Simulation summary

With B3LYP-D4/C-PCM, we obtain for the second transition state for Si–O bond cleavage in Si(OH)₂F-OSi(OH)₃ (SiO₂ cluster model) by H₃PO₄ in aqueous solution (2 further explicit waters, etchant at 1 mol/L, associative path; at this point: Si-O breaks and H transfer) a Si(central)–O(leaving) bond length of 1.908 angstrom and a magnitude of the unstable-mode frequency of 600 1/cm.

With r²SCAN ΔSCF, we obtain for a metal with a share of the trapped electrons at interstitial H (charge -1; with two electrons trapped on metals) in a-In-Ga-O (cation ratio In:Ga = 1:2) (remark: not checked against measurements; a learned potential made the glass; without the cell's charged background, about 0.2 eV higher per unit of positive charge; some sites may ionize in a larger cell; some sites aren't minima in HSE06; most sites include a lasting rearrangement of the glass; most sites are probably less stable than at charge +1) an In 3d binding energy minus its mean value in the defect-free film (averaged over 40 In sites) of -0.41 eV, a lowest shift in In 3d core-electron binding energy (ΔCEBE) among 40 indium sites, measured from the indium mean in the defect-free film of -0.95 eV, an In 3d chemical shift with respect to the average In 3d binding energy in the defect-free film, highest of 40 sites where that atom is indium of 0.30 eV, an In 3d XPS binding-energy shift from the element's average in the defect-free film (mean over the 6 sites 3-fold coordinated by O) of -0.28 eV, an In 3d XPS binding-energy shift from the element's average in the defect-free film (mean over the 22 sites 4-fold coordinated by O) of -0.42 eV and an In 3d XPS binding-energy shift from the element's average in the defect-free film (mean over the 10 sites 5-fold coordinated by O) of -0.46 eV.

Calculations on H₂O₂ + Si(OH)(NHSiH₃)₃ → SiH₃(NH₂) + Si(OH)(OOH)(NHSiH₃)₂ (in water) (undissociated molecules at 1 mol/L in pure water, no explicit solvent) with ωB97M-V/SMD//B3LYP-D4 (remark: checked against only a few measurements) yield a free-energy change ΔG from reactants to products at 25 °C of -16.9 kJ mol⁻¹ and an electronic energy of reaction of -12.1 kJ mol⁻¹.

With r²SCAN+rVV10 on rescaled rev-vdW-DF2 geometries, we obtain for the phosphorus atom adsorbed on the Al termination of Al₃Ti(110) (1.4 P atoms/nm², most stable site) (remark: the same calculation in rev-vdW-DF2 missed its lab check on pure metals) an energy change on dissociating gaseous PH₃ into one P adatom and 3/2 H₂(g) (negative if energy is released) of -0.92 eV.

With ωB97M-V/SMD//B3LYP-D4, we obtain for HF/HCl-induced Si–O scission in Si(OSiH₃)₃-OSiH₃ (a cluster mimicking SiO₂) in aqueous medium (3 further explicit waters, etchant at 1 mol/L, its parts already together, an alternative to the lowest path found, associative path) (remark: this method missed its lab check) a ΔG‡(25 °C, largest rise from reactants or any earlier minimum) of 76.2 kJ mol⁻¹.

Calculations on a wurtzite Al₀.₆₇Sc₀.₃₃N(0001) film sandwiched between two Mo(110) electrodes under short-circuit boundary conditions (8 cation planes thick, ordered alloy with zigzag chains of the rarer cation, bcc Mo strained to fit the film, single domain, with Ti in place of the metal of the electrode's first plane at its top interface) with TASK on r²SCAN+rVV10 geometries (remark: not checked against measurements; an interface reacted; such voltages were far off in lab checks, mostly with the wrong sign) yield an internal bias voltage at zero displacement field (top minus bottom electron barrier height) of -0.68 V.

With r²SCAN molecular dynamics, we obtain for one impact of a neutral 25 eV Ar atom on Cl-terminated Si₀.₅Ge₀.₅(100)-(2×1) (one Cl per dimer atom) (incident along the normal, aimed at a point 0.1 Å from the highest Si atom, on a line that passes 0.64 Å from Cl 1.9 Å above the top and 0.10 Å from Si at the top, slab at 0 K) (remark: one trajectory, not a mean) a maximum recoil energy of any Cl target atom of 15.19 eV.

With r²SCAN+rVV10, we obtain for the reaction O-AlEt2* + H2O → O-AlEt(OH)* + C2H6 (co-reactant's ligand exchange; following O-H* + AlEt3 → O-AlEt2* + C2H6; the grafted Al is bonded to one O and one OH of the surface) on hydroxylated HfO₂(-111) of the monoclinic phase, with 2.3 terminal and 2.3 bridging OH groups per nm² (1.31 nm² cell) (remark: charges from the smooth valence density) a q_Bader(reacting Al) at the TS of 2.38 e, a q_Bader(reacting C) at the TS of -0.56 e, a q_Bader(reacting O) at the TS of -1.25 e and a q_Bader(reacting H) at the TS of 0.43 e.